Q: What does r2SCAN+rVV10 give for a C atom (bonded to 3 H and C) of intact adsorbed EtOH on fluorinated monoclinic HfO2(001), with 7.6 bridging F per nm² (coverage 0.95 per nm²) (remark: one of several forms of this termination; the surface is metastable, as it has a lower form)?
A: The carbon–hydrogen bond length is 1.09 Å, the bond length d(C-C) is 1.51 Å and the vertical distance above the highest heavy atom of the adsorbate-free surface is 3.0 Å.

Task: estimate the r²SCAN result for one Cl atom captured by the Ti monovacancy in TiC (#225) (remark: not checked against measurements; the lowest interstitial has a host atom off its site, which may take a high barrier to reach; the lone vacancy reconstructs, with host C displaced off the lattice sites).
Answer: log₁₀(N_vac/N_host) for a trapped Cl fraction of 0.5 at T = 100 °C -56.1, log₁₀(N_vac/N_host) for a trapped Cl fraction of 0.5 at T = 400 °C -30.6 and log₁₀(N_vac/N_host) for a trapped Cl fraction of 0.5 at T = 800 °C -18.8